Simulation summary

At the r2SCAN level, an isolated sheet of CdSc2Se4 (on the lattice of MgSc2Se4) shows an electron affinity of 4.07 eV. At the HSE06@PBE level, AlNbO4 (Imm2) (+3% biaxial strain in the (001) plane, other dimensions held) shows a calculated band gap of 5.61 eV. At the MACE-MPA-0+D3(BJ) (machine-learned potential) level, SrZr3O6 (R32) (at 10 GPa) shows a volume of 12.5 Å³ per atom. According to PBEsol, Hg4S2SeTe (P3m1, trigonal) has a density of 7.797 g/cm³, a mean distance to the nearest neighbour of 2.598 Å, a lattice constant a of 4.313 Å and a mean distance from the Hg site to its 4 nearest neighbours of 2.652 Å.